{"formula": "amorphous SiO2 with 4.1 OH per nm²", "case": "WCl5 adsorbed on a full inhibitor layer of bis(dimethylamino)dimethylsilane (bound by SiMe2(NMe2)2 + H* → SiC4H12N* + C2H7N; 2.1 per nm²), 1.45 nm² cell", "xc": "r2SCAN+rVV10", "remark": "one patch of a glass that a learned potential made; the slab has a lower form", "shortest distance from the molecule's W to an inhibitor's N [Å]": 2.44, "height of the precursor's W above the undisturbed layer's top heavy atom [Å]": 2.2, "net Bader charge of the adsorbed molecule [e]": -0.16}